KAgAu2Se2 (C2/m); DFT-r2SCAN; hole conductivity effective mass (directional harmonic mean): 0.474 m0
calcium magnesium bismuth nitride CaMg3Bi2N6 (P1); optB86b-vdW (remark: doubtful); hole conductivity effective mass (directional harmonic mean): 2.725 m0
Mg2Pb2SeTe3 (P-4m2); DFT-PBEsol; hole conductivity effective mass (directional harmonic mean): 0.900 m0
barium zirconium nitride BaZrN2 (I-42d); DFT-r2SCAN; hole conductivity effective mass (directional harmonic mean): 0.889 m0
potassium aluminum hydride K2AlH5 (P4/mmm); DFT-PBEsol; hole conductivity effective mass (directional harmonic mean): 0.844 m0; polycrystalline shear modulus in the Voigt-Reuss-Hill approximation: 15.85 GPa; modulus of elasticity (Hill average): 38.23 GPa; c11: 43.98 GPa; c12: 1.56 GPa
yttrium scandium indium nitride Y2ScInN4 (Pmmm); DFT (LDA); hole conductivity effective mass (directional harmonic mean): 0.316 m0
sodium thorium gold selenide Na2ThAu2Se4 (C2/m); r2SCAN+SOC (remark: doubtful: the gap is so narrow that the bands may be inverted); hole conductivity effective mass (directional harmonic mean): 0.199 m0
AgAu3C4N4S4 (Pm); DFT-r2SCAN (remark: doubtful); hole conductivity effective mass (directional harmonic mean): 0.789 m0
lithium tantalum fluoride LiTaF6 (C2/m); TASK (remark: doubtful); hole conductivity effective mass (directional harmonic mean): 4.165 m0
sodium calcium phosphide NaCaP (F-43m); MS2 (remark: doubtful); hole conductivity effective mass (directional harmonic mean): 3.166 m0
ordered AlP0.5As0.5 (Pmn2_1); DFT-PBEsol (remark: doubtful); hole conductivity effective mass (directional harmonic mean): 0.446 m0
Rb5Li3O4 (P-43m); MGGAC (remark: doubtful); hole conductivity effective mass (directional harmonic mean): 5.388 m0
CaK2P4Rb2Sr3 (Fmm2); DFT-r2SCAN; hole conductivity effective mass (directional harmonic mean): 0.981 m0
lithium iron iodide LiFeI4 (I-4); DFT-PBEsol; hole conductivity effective mass (directional harmonic mean): 1.573 m0; polycrystalline shear modulus in the Voigt-Reuss-Hill approximation: 3.76 GPa; modulus of elasticity (Hill average): 9.64 GPa; highest Γ-point phonon frequency of the simulation cell: 288.6 cm-1; highest spin moment of any atom: 3.535 μ_B; Voigt-Reuss-Hill Poisson ratio ν_VRH: 0.282
AcCs2LaOS3 (Pm); DFT-r2SCAN (remark: doubtful); hole conductivity effective mass (directional harmonic mean): 1.081 m0
CdPb2S2Se (P-3m1); DFT (LDA); hole conductivity effective mass (directional harmonic mean): 0.504 m0
Al2BiSbO8 (Cmmm); r2SCAN+rVV10; hole conductivity effective mass (directional harmonic mean): 1.333 m0
AsInO3 (R3m); SCAN; hole conductivity effective mass (directional harmonic mean): 2.166 m0
beryllium copper gallium selenide Be2CuGaSe4 (I-42m); DFT (LDA); hole conductivity effective mass (directional harmonic mean): 0.346 m0
radium thallium tantalum oxide Ra2TlTaO6 (Fm-3m); DFT-HSE06 (remark: doubtful); hole conductivity effective mass (directional harmonic mean): 0.691 m0
O6Ra2SbY (Fm-3m); DFT-HSE06 (remark: doubtful); hole conductivity effective mass (directional harmonic mean): 1.457 m0
Ca6OSSi2 (C2/m); BEEF-vdW; hole conductivity effective mass (directional harmonic mean): 0.264 m0; highest Γ-point phonon frequency of the simulation cell: 329.5 cm-1
As2S2Se (R-3m); r2SCAN+D3(BJ); hole conductivity effective mass (directional harmonic mean): 0.446 m0
Br5ClPbRbSb (P1); DFT-r2SCAN (remark: doubtful); hole conductivity effective mass (directional harmonic mean): 3.136 m0